## Bi2CdRb2Zn (P-6m2)
BEEF-vdW results
stiffness matrix element C44: 7.78 GPa
ν (Hill average): 0.236
polycrystalline longitudinal sound velocity: 2.503 km/s
transverse wave speed cT in a polycrystalline solid: 1.472 km/s
ΘD (elastic): 140.2 K

## InLuSe2 (R-3m)
PET-OMat-S (machine-learned potential) results
stiffness matrix element C44: 22.39 GPa
ν (Hill average): 0.261
polycrystalline longitudinal sound velocity: 3.208 km/s
transverse wave speed cT in a polycrystalline solid: 1.825 km/s
ΘD (elastic): 199.2 K

## CsNbS2 (P-6m2)
DFT (PBEsol) results
stiffness matrix element C44: 40.65 GPa
ν (Hill average): 0.240
polycrystalline longitudinal sound velocity: 4.998 km/s
transverse wave speed cT in a polycrystalline solid: 2.922 km/s
ΘD (elastic): 346.4 K

## IrMgNiSc (F-43m)
HISS results
stiffness matrix element C44: 80.73 GPa
ν (Hill average): 0.344
polycrystalline longitudinal sound velocity: 4.832 km/s
transverse wave speed cT in a polycrystalline solid: 2.353 km/s
ΘD (elastic): 318.6 K

## CMg2NTi4 (P-3m1)
MACE-MPA-0 (machine-learned potential) results
stiffness matrix element C44: 43.98 GPa
ν (Hill average): 0.295
polycrystalline longitudinal sound velocity: 7.218 km/s
transverse wave speed cT in a polycrystalline solid: 3.895 km/s
ΘD (elastic): 527.2 K

## CaYPt4In2 (P-6m2)
PET-OMat-S (machine-learned potential) results
stiffness matrix element C44: 31.28 GPa
ν (Hill average): 0.345
polycrystalline longitudinal sound velocity: 3.493 km/s
transverse wave speed cT in a polycrystalline solid: 1.700 km/s
ΘD (elastic): 206.6 K

## CdN2W (P6_3/mmc)
PET-OMAD-S (machine-learned potential) results
stiffness matrix element C44: 31.30 GPa
ν (Hill average): 0.335

## IrScZn2 (I4/mmm)
PET-OMAD-S (machine-learned potential) results
stiffness matrix element C44: 102.5 GPa
ν (Hill average): 0.311
polycrystalline longitudinal sound velocity: 4.668 km/s
transverse wave speed cT in a polycrystalline solid: 2.446 km/s
ΘD (elastic): 331.6 K

## ZrCu6Al (P4/mmm)
MACE-MPA-0 (machine-learned potential) results
stiffness matrix element C44: 70.87 GPa
ν (Hill average): 0.384
polycrystalline longitudinal sound velocity: 4.803 km/s
transverse wave speed cT in a polycrystalline solid: 2.088 km/s
ΘD (elastic): 293.0 K

## As2Sr3 (P-3m1)
PET-OMAD-S (machine-learned potential) results
stiffness matrix element C44: 27.66 GPa
ν (Hill average): 0.298
polycrystalline longitudinal sound velocity: 3.487 km/s
transverse wave speed cT in a polycrystalline solid: 1.870 km/s
ΘD (elastic): 196.8 K

## Al5P3As2 (I-4m2)
GFN1-xTB (tight binding) results
stiffness matrix element C44: 45.02 GPa
ν (Hill average): 0.286
empirical-model Hv: 5.191 GPa
polycrystalline longitudinal sound velocity: 6.266 km/s
transverse wave speed cT in a polycrystalline solid: 3.430 km/s
ΘD (elastic): 409.7 K

## GeZn2 (Fm-3m)
DFT-LDA results
stiffness matrix element C44: 20.36 GPa
ν (Hill average): 0.412
polycrystalline longitudinal sound velocity: 3.856 km/s
transverse wave speed cT in a polycrystalline solid: 1.489 km/s
ΘD (elastic): 196.3 K